Simulation summary

According to r2SCAN+rVV10, a gain peak (mostly the C-H stretch of CH2 bonded to C and N) in the infrared difference spectrum (after less before, reacting groups only, field normal to the surface, 20 cm-1 line width) of the step Si-H* + Hf(NEtMe)4 → Si-Hf(NEtMe)3* + HNEtMe on Si(100)-(2×1)-H phase with all dimers doubly occupied as H–Si–Si–H (cell covering 1.2 square nanometres) (remark: the product may have lower forms) has a harmonic wavenumber of 2949 cm-1.
According to rev-vdW-DF2, the band of the symmetric N-H stretch of weakly hydrogen-bonded NH2 bonded to Si (the higher in wavenumber of 2 such; 3 modes per cell) at the reacting site after the step N-H* + MoCl5 → N-MoCl4* + HCl on (0001) face of beta-Si3N4 carrying 6.0 NH2 sites and 6.0 NH sites per nm² (cell covering 1.5 square nanometres) (remark: such values missed their lab check in r2SCAN+rVV10; the product may have lower forms) has a harmonic wavenumber (intensity-weighted mean) of 3405 cm-1.